Simulation summary

Calculations on InSb (F-43m) with Sc on 3.12% of the In sites (4.5×10²⁰ cm⁻³) (periodic array of neutral dopants, at the undoped r2SCAN+rVV10 lattice, no spin-orbit coupling) with DFT-r2SCAN (remark: not checked against measurements) yield a mean energy of the Sc d level in the conduction band (above the valence band edge) of 1.43 eV, a bottom of the Sc d level in the conduction band (above the valence band edge) of 1.23 eV, a top of the Sc d level in the conduction band (above the valence band edge) of 1.85 eV, a filling of the Sc d level in the conduction band of 0.0 % and a share on Sc of the Sc d level in the conduction band of 45 %.
Calculations on polar orthorhombic (Pca21) ZrO2 with La on 3.12% of the cation sites and Cl on 1.56% of the anion sites (stress-free, one quasi-random Zr31LaO63Cl cell, uniform polarization reversal with oxygen crossing the cation planes, through Pbcm) with DFT (LDA) (remark: not checked against measurements) yield a switching barrier of 129.0 meV per formula unit, an energy of the reversed state relative to the start, with the dopants left in place of 17.2 meV per formula unit and a spontaneous polarization (half the charge switched along c) of 63.6 μC/cm².
Calculations on the reaction Rh(CH2CHCHCH2)(Cp)* → Rh(CH2CHCHCH2)* + (Cp)* on Rh(211) precovered with 1.7 (Cp) per nm² (cell cross-section 1.78 nm^2) with rev-vdW-DF2 (remark: this method missed its lab check on clean surfaces' barriers; the layer rearranges into a higher form than its reference, and a lower one may exist; the search may have missed a lower arrangement of the layer) yield an activation barrier from the adsorbed reactant of 0.20 eV and an energy of the transition state relative to the gas-phase reactant of -2.54 eV.
Calculations on the band of the in-plane vibration of H bonded to three Ir (the higher in wavenumber of 2 such; one mode per cell) at the reacting site before the step OMe* + H* → MeOH (earlier: MeOH dissociates at a bond to H) on bare iridium (111) substrate (supercell cross-section 1.0 nm²) with DFT-PBEsol (remark: such values missed their lab check in r2SCAN+rVV10) yield a harmonic wavenumber of 732 cm-1.